First-principles data

amorphous In-Ga oxide (In:Ga = 1:5), O atom (of a hydroxyl; neighbours Ga at 2.19 Å (which has 6 O), In at 2.25 Å (5 O), In at 2.31 Å (6 O); H at 0.971 Å; 0.97 Å from the defect) at interstitial H (charge +1; as a hydroxyl; nearest metals Ga at 2.5 Å, In at 2.6 Å, Ga at 2.6 Å, In at 2.6 Å and Ga at 2.7 Å) by r²SCAN (remark: not checked against measurements; a learned potential made the glass; without the cell's charged background, about 0.2 eV higher per unit of positive charge; with the core hole its sign may differ) → initial-state O 1s core-level binding energy shift relative to the O average in the defect-free film 1.03 eV, O 1s binding energy shift in the initial-state approximation, relative to the same atom without the defect 1.68 eV
CH3CH2CH2* → CH3CH2CH* + H* on Si/Ti-terminated Ti5Si3(0001) by rev-vdW-DF2 (remark: the program warned about an electronic state; the barrier may be too low, as DFT didn't follow the whole path) → length of the breaking C-H bond in the transition state 1.95 Å, modulus of the imaginary harmonic frequency of the transition structure on a rigid slab 565 cm⁻¹, E_ZPE(TS) − E_ZPE(IS) -0.18 eV
cubic TiRu (space group Pm-3m, No. 221), iron diffusing by the vacancy mechanism, Ti-site species + V_Ti pair, chemical-potential range cut off by elemental precipitation or spontaneous vacancies, stability against other compounds not imposed by RPBE on r²SCAN geometries (remark: the same calculation in r2SCAN missed its lab check; an upper bound; diffusion in real samples may be far faster) → Q with thermal equilibrium vacancies (Ru-rich limit) 4.48 eV, Q with thermal equilibrium vacancies (Ti-rich limit) 5.96 eV
trigonal diniobium nitride (Nb2N) (space group P-31m, No. 162), Ga_Nb defect, chemical potentials bounded by the elemental phases or spontaneous vacancy formation, competing compounds not considered by RPBE on r²SCAN geometries (remark: not checked against measurements) → heat of solution of bulk gallium at the Nb-rich limit 2.17 eV, heat of solution of bulk gallium at the N-rich limit 0.95 eV
hexagonal tantalum diboride (TaB2) (space group P6/mmm, No. 191), migration of the chlorine interstitial, along the slowest axis, only weakly anisotropic by r²SCAN + harmonic transition-state theory (remark: not checked against measurements; the real crystal is probably full of vacancies, unlike this ideal one; the small cell strains the interstitial, raising its energy; the small cell strains the saddle, raising its energy; most of the impurity would be trapped at vacancies, so a measured diffusivity would be lower) → base-10 logarithm of the diffusivity D (m²/s) at 100 °C -19.9, base-10 logarithm of the diffusivity D (m²/s) at 400 °C -13.8, base-10 logarithm of the diffusivity D (m²/s) at 800 °C -11.1, Arrhenius activation energy Ea of diffusion at 400 °C 1.01 eV, log10 D0 (D0 in m²/s, T = 400 °C) -6.2
c-boron nitride, Cr_B defect, charge 0, spin 3/2, about C2v symmetry, nucleus: N with 3 B at 1.49 to 1.53 Å and 1 Cr at 1.81 Å, 1.81 Å from the atom with the most spin, mean of 2 alike by HSE → isotropic ¹⁴N hfcc -1.40 MHz, ¹⁴N dipolar HFCC A_dip (A∥ = A_iso + 2A_dip) 1.10 MHz, CQ(¹⁴N) -2.53 MHz, η 0.11, Voronoi spin population of the atom 0.052 electrons, PAW-sphere s spin population of the atom -0.002 electrons
bare Cu(111), band of the bend of CH bonded to two C and Ru (mixed with the C-C stretch of CH bonded to two C and Ru; the 4th highest in wavenumber of 6 such; 2 modes per cell) at the reacting site after the step RuCp2 → Ru(C5H5)* + C5H5*, 0.9 nm² cell by r²SCAN+rVV10 (remark: the product may have lower forms) → participation of the named motion in the band 46 %
m-zirconia, Ti_Zr–V_O complex, charge -1, spin 1/2, on the O site with 3 Zr at a mean 2.09 Å, about C1 symmetry, nucleus: Ti with 6 O at 2.04 to 2.40 Å, part of the defect and with the most spin by HSE → Voronoi spin population of the atom 1.089 electrons, PAW-sphere s spin population of the atom 0.012 electrons, p-orbital spin population in the atom's PAW sphere 0.011 electrons, integrated d spin density inside the atomic PAW sphere 0.978 electrons
C6H6(ad) → cyclo-CCHCHCHCHCH(ad) + H(ad) on platinum (111) by harmonic transition-state theory on optB88-vdW//rev-vdW-DF2 (remark: the same calculation in rev-vdW-DF2 missed its lab check on barriers) → log10 k_fwd (s⁻¹) at 200 °C -2.3, log10 k_fwd (s⁻¹) at 300 °C 0.5, log10 k_fwd (s⁻¹) at 400 °C 2.5, log10(k_rev/s⁻¹) at 300 °C, per site at unit coverages 7.5, common logarithm of the reaction probability per molecule striking the surface from the gas at 300 °C -1.7
gallium nitride (GaN), As_N–Fe_Ga complex, charge +2, spin 5/2, about Cs symmetry, nucleus: Ga with 4 N at 1.91 to 1.98 Å, 2.78 Å from the atom with the most spin by DD-PBE0 on HSE06 geometries (remark: a state with opposed spins is lower; not HSE06's ground state; the sign means little, as η is near 1) → ⁶⁹Ga quadrupole coupling constant -18.4 MHz
isolated Zr atom adsorbed at the B-type ledge of Pd(111) (triangular microfacet geometry) by transition-state theory on r²SCAN+rVV10 with PBEsol's prefactor (remark: this method missed its lab check on barriers; the adatom is metastable, as it's lower once it enters or rearranges the surface; the program warned about an electronic state; the slab's magnetism may be an artefact) → adatom jump rate per path on the terrace at 25 °C 8.7e+10 s⁻¹
α-cristobalite SiO2(101) at a hydroxyl coverage of 4.9 nm⁻² (one OH per silanol Si), reaction Zn-O-H* + TiCl4 → Zn-O-TiCl3* + HCl (next cycle's ligand exchange; following O-H* + ZnMe2 → O-ZnMe* + CH4 and then O-ZnMe* + H2O → O-Zn(OH)* + CH4; the grafted Zn is bonded to one O and one OH of the surface), periodic cell with a 1.63 nm² cross section by r²SCAN+rVV10 (remark: not checked against measurements; other bonds change too) → reaction energy with reactants and products at infinite separation -0.44 eV, reaction energy ΔEr before product desorption, referenced to the separated reactants -0.79 eV, gaseous product desorption energy 0.35 eV
a Ge vacancy near the interface of SiO2 on Si0.75Ge0.25(110) strained to Si, 6.8 Å into the Si0.75Ge0.25 from interface 1, at a site bonded to 1 Ge + 3 Si by r²SCAN (remark: one site in one model; a nearby site is lower; a lower state of another sort isn't counted; the same calculation in HSE06 missed its lab check) → defect transition level (0/-1) above EV of Si0.75Ge0.25 0.27 eV, defect transition level (-1/-2) above EV of Si0.75Ge0.25 0.33 eV
α-Al2O3(1-102) (initially bare) at a coverage of 4.1 HBr/nm², lateral cell area of 1.22 nm² by r²SCAN+rVV10 → valence band maximum of the slab's upper half relative to vacuum -7.96 eV, local LUMO energy in the slab's upper half (vacuum level as zero) -2.83 eV
melt-quenched amorphous InGaZnO4 (quench rate 3 K/ps), In atom (with a share of the trapped electrons; neighbours O at 2.14, 2.20, 2.21, 2.24 and 2.65 Å; nearest metal In at 2.67 Å; 5.9 Å from the defect) at interstitial H (charge -1; as a hydroxyl; nearest metals Ga at 2.4 Å, Zn at 2.4 Å, In at 2.5 Å, In at 2.8 Å and Ga at 3.3 Å) by r²SCAN ΔSCF (remark: not checked against measurements; a learned potential made the glass; it may ionize in a larger cell; metals trap two of the electrons, and in HSE06 such forms are almost never as stable as charge +1; includes a lasting rearrangement of the glass; without the cell's charged background, about 0.2 eV higher per unit of positive charge) → In 3d XPS binding energy shift vs. the mean over In atoms in the defect-free film -0.71 eV
one Cl atom replacing one O atom in amorphous In-Ga oxide (In:Ga atomic ratio 1:1), O site originally coordinated by Ga (1.83 Å) and two In (2.11 and 2.16 Å) by DD-PBE0 (remark: a learned potential made the glass; not checked against measurements; one site in one model) → Fermi level, counted upwards from the conduction band minimum, at which the ion takes two electrons and parts into a neutral O vacancy and a distant ion (charge +1) 0.42 eV
a bilayer of GaSe-type Ga2SSe (Se-Ga-Ga-S from the bottom) on GaS midway between AbbA BaaB and AbbA CbbC stacking, sites lettered from the bottom, anions in capitals, strained to a common lattice by HSE06-D3(BJ) on r²SCAN+rVV10 geometries (remark: not checked against measurements) → electrostatic potential of the top vacuum region relative to the bottom one -215.7 mV
CH3CH adsorbed on Al/Ru-terminated RuAl(110) by r²SCAN+rVV10//rev-vdW-DF2 (remark: the same calculation in rev-vdW-DF2 missed its lab check; some starts fell apart, so it may be short-lived; the slab's lower magnetic state isn't used) → E_f (vs. CH4(g), H2(g)) 1.13 eV
Zn on Si's site near the interface of pseudomorphic Si0.75Ge0.25 on Si(001), 2.0 Å into the Si0.75Ge0.25 from interface 1, site bonded to 4 Si by HSE (remark: one site in one model; this method missed its lab check) → defect effective U parameter centered on charge state -1 0.35 eV
NH2- and NH-covered beta-phase Si3N4(0001) (6.0 and 6.0 per nm², respectively), C atom (in a molecule with no bond to the surface; bonded to 3 H and C) of intact adsorbed BuOH, surface coverage 0.67 nm⁻² by HSE06 ΔSCF on r²SCAN+rVV10 geometries (remark: not checked against measurements) → core-level C 1s binding-energy shift (relative to C bonded to 3 H and C in gaseous BuOH) -1.23 eV
the reaction AlI3* → AlI2* + I* on Al/Ni-terminated NiAl(110) precovered with 3.0 (EtCp) per nm², 1.64 nm² cell by harmonic transition-state theory on r²SCAN+rVV10//rev-vdW-DF2 (remark: the same calculation in rev-vdW-DF2 missed its lab check on clean surfaces' barriers; an adsorbed state may be short-lived; it may split as it lands; the saddle has no imaginary mode on a rigid slab; may be too fast, as any rise to the separated fragments isn't counted) → log10 k_fwd (s⁻¹) at 200 °C 0.5, log10 k_fwd (s⁻¹) at 300 °C 2.6, log10 k_fwd (s⁻¹) at 400 °C 4.0
bare (110) face of In0.5Ga0.5As, surface In atom (bonded to 3 As, and to 2 O of the adsorbate; 2.4 Å below the adsorbate-free surface's top heavy atom) beside intact adsorbed RuO4, surface coverage 0.69 nm⁻² by HSE06 ΔSCF on r²SCAN+rVV10 geometries (remark: its lab check passed, but had no case like this; the alloy is an ordered stand-in; a bond of the surface opens) → In 3d5/2 core-level shift with respect to the substrate line 0.05 eV
amorphous In-Zn mixed oxide with a molar In-to-Zn ratio of 5:1, O atom (neighbours In at 2.07 Å (which has 5 O), In at 2.10 Å (5 O), In at 2.12 Å (6 O), Zn at 2.19 Å (4 O)), defect-free, melt-quenched sample 4, broadened by 1 eV, energy scale aligned to the experimental peak of ZnO by r²SCAN with half a core hole (remark: such values missed their lab check; a learned potential made the glass) → leading-edge position of the O K-edge XAS at σ_abs = 0.25 Mb 531.67 eV, intensity-weighted mean energy of the O K-edge absorption (528–548 eV) 538.76 eV, oxygen K-edge absorption peak energy (1st of 3 peaks) 533.8 eV, O K-edge NEXAFS peak energy (2nd peak out of 3) 540.2 eV, E_peak (O K-edge absorption, peak 3 of 3) 544.8 eV
ligand redistribution MoO2Br2(g) + TiCl4(g) → MoO2BrCl(g) + TiBrCl3(g) by transition-state theory with Eckart tunneling on PBE0-D3(BJ)//ωB97X-D3(BJ) (remark: not checked against measurements; a lower saddle may exist) → log10 k_HPL at 100 °C (k in cm³/molecule/s) -19.3, log10 k_HPL at 200 °C (k in cm³/molecule/s) -18.5, log10 k_HPL at 300 °C (k in cm³/molecule/s) -18.0, log10 k_HPL at 400 °C (k in cm³/molecule/s) -17.6
cubic Al3InAs4 (space group P-43m, No. 215), Ir_In defect, ordered alloy by DD-RSH-CAM → zero-phonon line for electron capture in charge state 0 1.13 eV, Franck-Condon shift dFC for capture of an electron by a center of charge 0 0.24 eV, average vibrational quantum for electron capture by a centre of charge 0 27 meV, HR factor S, lower limit (e⁻ capture, charge state 0) 9.2, classical barrier for electron capture by multiphonon emission at a center of charge 0 0.81 eV, free-to-bound emission peak (radiative electron capture, initial q = 0) 0.89 eV
an O vacancy near the interface of amorphous Al2O3 on monolayer WSe2, 2.5 Å into the amorphous Al2O3 from interface 2, at a site bonded to 3 Al by HSE06+D3(BJ) (remark: one site in one model; this method missed its lab check) → isotropic 27Al hyperfine parameter at the most spin-polarized atom in charge state +1 549.5 MHz
CH3C(CH)NH2* → CH2C(CH)NH2* + H* on Al/Cu-terminated θ-CuAl2(101) by rev-vdW-DF2 (remark: this method missed its lab check) → energy barrier for the surface reaction from the adsorbed initial state 1.14 eV
gaseous GeCl(NMe2)2, name: chlorobis(dimethylamido)germanium by G0W0@ωB97X-D3(BJ)//ωB97X-D3(BJ) (remark: not checked against measurements) → ionisation energy of occupied level 1, counted from the highest, degenerate levels grouped 8.0 eV, ionisation energy of occupied level 2, counted from the highest, degenerate levels grouped 8.7 eV, ionisation energy of occupied level 3, counted from the highest, degenerate levels grouped 8.9 eV, ionisation energy of occupied level 4, counted from the highest, degenerate levels grouped 9.8 eV, ionisation energy of occupied level 5, counted from the highest, degenerate levels grouped 11.1 eV, ionisation energy of occupied level 6, counted from the highest, degenerate levels grouped 11.4 eV
AlH(CH3) adsorbed on the Al/Sc-terminated (111) surface of Al3Sc precovered with 2.5 Me-amd per nm², 2.03 nm² cell, Me-amd: N,N'-dimethylacetamidinate by optB88-vdW//rev-vdW-DF2 (remark: the same calculation in rev-vdW-DF2 missed its lab check on clean surfaces) → ΔE_form with Al(s) and CH4(g) as reference states -0.34 eV
single Co adatom on the Ta(110) surface whose outermost layer is one-quarter Ru by RPBE (remark: not checked against measurements; may be too low, as the atom has already sunk at this saddle; the added element's arrangement is assumed) → energy barrier for the exchange mechanism with a surface atom 0.663 eV
otherwise hydrogen-saturated 2×1 silicon (001) surface, band of the scissor of GeH2 bonded to two Ge (one mode per cell) at the reacting site after the step Ge2H6(g) → Ge2H5* + H* (at the two atoms of one dimer (bare Si and bare Ge)), lateral cell size 2.4 nm² by GGA-PBEsol (remark: not checked against measurements; the product may have lower forms; rough, from few k-points) → infrared band strength per cell, summed over the two in-plane axes 24 km/mol
amorphous InGaZnO_x (In/Ga/Zn molar ratio 1/3/6), Zn atom (bonded to 4 O; 3.76 Å from the defect) at an O vacancy holding one H (charge -1; as H on metal; the missing O was bonded to 1 In, 1 Ga and 2 Zn; nearest metals Zn at 1.5 Å, Ga at 1.7 Å, Zn at 2.0 Å, In at 2.6 Å and Ga at 3.5 Å) by LAK on r²SCAN geometries (remark: such values missed their lab check; a learned potential made the glass; metals trap two of the electrons, and in HSE06 such forms are almost never as stable as charge +1; the sign means little, as η is near 1) → C_Q (e²qQ/h) of ⁶⁷Zn -13.3 MHz